## RbCo2Sb2 in I4/mmm
r²SCAN+rVV10 results
magnetization M: 0.00 μB/atom

## LaNi3B2 in P6/mmm
r²SCAN results
remark: the magnetic order is undecided
magnetization M: 0.07 μB/atom

## Cs2NaGaBi2 in Ibam
PBE results
theoretical density: 5.20 g/cc
energy above the convex hull of competing phases: -39 meV atom⁻¹
cohesion energy: 2.09 eV atom⁻¹

## Tl2AgAuS2 in P-1
optB86b-vdW results
calculated energy gap: 0.20 eV

## Rh4CuAl3 in P4/mmm
r²SCAN results
modulus of elasticity in shear: 108 GPa
Young's modulus of elasticity: 277 GPa

## Cs2ZrI6 in Fm-3m
rev-vdW-DF2 results
magnetization M: 0.00 μB/atom

## NaPbP2Se6 in R3
r²SCAN results
theoretical density: 4.60 g/cc
cohesion energy: 3.01 eV atom⁻¹
Fermi-level density of states: 0.415 per eV per atom

## Ca3CdSn2 in P4/mmm
PBEsol results
magnetization M: 0.00 μB/atom

## HfCo3B2 in R-3m
r²SCAN results
heat of formation: -0.50 eV atom⁻¹

## TiTc2Al in Fm-3m
r²SCAN results
theoretical density: 7.83 g/cc
energy above the convex hull of competing phases: 113 meV atom⁻¹
cohesion energy: 5.61 eV atom⁻¹
Fermi-level density of states: 1.19 per eV per atom

## Ba2MgGe2O7 in P-421m
r²SCANh results
calculated minimum direct energy gap: 5.45 eV
theoretical density: 4.75 g/cc
energy above the convex hull of competing phases: -17 meV atom⁻¹

## K3FeAs2 in Ibam
r²SCAN results
maximum local magnetic moment: 3.38 μ_B
magnetization: 0.00 T
energy of the lowest non-ferromagnetic order relative to the ferromagnetic state: -381 meV per magnetic atom

## Gd(OH)2Cl in P21/m
r²SCAN results
heat of formation: -2.27 eV atom⁻¹

## NaVF3 in Fddd
r²SCAN+rVV10 results
calculated energy gap: 2.15 eV

## CsReF4 in I4/mcm, element: Re
r²SCAN+U+V (U and V by linear response) results
largest atomic magnetic moment from r²SCAN+U+V: 1.85 μ_B

## EuPdAg4 in R3m
r²SCAN results
heat of formation: -0.27 eV atom⁻¹

## Li4NbSe2Cl3 in R3m
vdW-DF-cx results
theoretical density: 3.78 g/cc

## V2H in P42/nmc
r²SCAN results
heat of formation: -0.14 eV atom⁻¹

## Ti4N5 in I4/m
the RPA on formation and cohesion (on PBE's orbitals) results
E_f (RPA): -1.49 eV atom⁻¹
atomisation energy per atom within the random phase approximation (RPA): 6.13 eV atom⁻¹

## Ta2WOs3Si3 in Ima2
PBE results
calculated energy gap: 0.00 eV

## RbSbB2O6 in Pmn21
r²SCAN results
theoretical density: 4.04 g/cc
energy above the convex hull of competing phases: 25 meV atom⁻¹
cohesion energy: 5.46 eV atom⁻¹

## MgPd4As2 in P42/mnm
r²SCAN results
magnetization M: 0.00 μB/atom

## NaCoMoO4(OH) in Cc
r²SCAN+U results
volume per atom: 12.4 Å^3/atom

## AuVF7 in Pm
r²SCAN+U results
volume per atom: 15.1 Å^3/atom